Formula  Symmetry  Case  Method  Remark  Result
BiInAu₂Sn  P3m1  -  HISS  -  mean atomic volume 28.0 Å³/atom
Al₆Cu₃Ni₂Co  Pm  +3% equibiaxial strain in (001)  DFT-PBEsol  -  total magnetic moment per atom 0.00 μB per atom
Ni8As2P  C2/m  -  r²SCAN+rVV10  -  E_form -0.28 eV atom⁻¹
LaH₂Br  R3̄m  -  vdW-DF2  -  lowest Γ-point phonon frequency excluding acoustic modes (imaginary reported as negative) 52.00 cm-1
Pd₂TiO₆  P3̄1m  -  vdW-DF  doubtful  average electron effective mass 0.70 mₑ
SnPtS4  P3m1  -2% biaxial strain in the (0001) plane  DFT (LDA)  -  reciprocal of the direction-averaged inverse hole effective mass 1.321 mₑ
CuPdCa  Imma  -  DFT-PBEsol  -  lattice parameter a 5.080 Å; cell parameter along the b axis 5.508 Å; unit-cell parameter c 7.402 Å; ρ_calc 6.735 g/cm3; mean nearest-neighbor separation 2.734 Å
V₂CoBaAgNaO₈  P3m1  -  rMS-RPBEl  -  total magnetic moment per atom 0.21 μB per atom
WV₄  I4/m  -  DFT-PBEsol  -  theoretical E_g 0.00 eV
Au₄Zr  I4/m  under biaxial strain of +2% in the (001) plane, other dimensions fixed  DFT-PBEsol  -  DOS within ~0.2 eV of E_F 0.380 states/eV per atom; strain-induced change in total energy 14.45 meV atom⁻¹; mean in-plane stress (negative in compression) 6.254 GPa
Hg₃Se₂Te  P31m  -  Stillinger-Weber (force field)  -  VRH shear modulus G 16.83 GPa; E_VRH 45.19 GPa; stiffness matrix element C11 71.10 GPa; stiffness matrix element C12 37.79 GPa; stiffness matrix element C13 34.38 GPa; stiffness matrix element C33 75.75 GPa
AlLaS₃  R3̄c  -  DFT-HSE06  -  mean atomic volume 20.3 Å³/atom